Within HSE, monoclinic Mg2HF3 (#12) is found to have a magnetic moment of 0.0 μB/atom.
Within GGA-PBE, monoclinic Tm2RhSn2 (#12) (remark: 4f moments left out) is found to have a magnetic moment of 0.0 μB/atom.
Na3Sc(BO3)2 (P-1) was studied in r²SCAN, where its magnetic moment equals 0.0 μB/atom.
cubic perovskite BaPaO3 was studied in r²SCAN, where its magnetic moment equals 0.0 μB/atom.
Within r²SCAN, trigonal TlAsTeO6 (#149) is found to have a magnetic moment of 0.0 μB/atom.
Within r²SCAN, tetragonal BaSrCo2O6 (#123) is found to have a magnetic moment of 0.6 μB/atom.
Within r²SCAN, cubic Li4Mg3CdAs4 (#215) is found to have a magnetic moment of 0.0 μB/atom.
triclinic Al3VO6 (#2) was studied in r2SCAN+U, where its magnetic moment equals 0.0 μB/atom.
tetragonal TiFe2 (#139) was studied in r²SCAN, where its magnetic moment equals 1.2 μB/atom.
Within r²SCAN, Re3Be2Si4 (Immm) (remark: the magnetic order is undecided) is found to have a magnetic moment of 0.0 μB/atom.
Within r2SCAN+U, KMnVO4 (P321) is found to have a magnetic moment of 0.0 μB/atom.
Within r²SCAN, Ce2O2(CN2) (P-3m1) is found to have a magnetic moment of 0.0 μB/atom.
Within r2SCAN+rVV10, marcasite-type MnSb2 (Pnnm) is found to have a magnetic moment of 0.0 μB/atom.
tetragonal VCrH4 (#123) was studied in r²SCAN, where its magnetic moment equals 0.0 μB/atom.
Within HSEsol, orthorhombic CsCu2Br3 (#63) is found to have a magnetic moment of 0.0 μB/atom.
Within r2SCAN+U, CaFeO3 (P-1) is found to have a magnetic moment of 0.0 μB/atom.